Within r2SCAN+rVV10, Ti₄NiPt₃Ge₄ (space group #215) is found to have an excess enthalpy over a mechanical mixture of F4̄3m TiPtGe and F4̄3m TiNiGe of 14.65 meV atom⁻¹.